Simulation summary

a mean-field microkinetic model on r2SCAN+rVV10//rev-vdW-DF2 (worse than guessing on published processes) run on thermal ALD of NiSi on Ni/Si-terminated NiSi(010) (axes b < a < c) from NiCp(NO), then SiH2I2, doses: 10 Pa for 2 s then 100 Pa for 10 s, with 5 s purges (remark: this model missed its lab check; growth from the precursor alone may be false; the model has no sink for the precursor's carbon, so any that stays limits growth; some by-products' volatility is assumed; no growth of NiSi, with solid Si3N4 favoured; that may be false, as this functional puts deposition too far uphill) finished: net Ni atom uptake per ALD cycle at 400 °C = 0.00 atoms/nm², net Si atom uptake per ALD cycle at 400 °C = 0.0060 atoms/nm²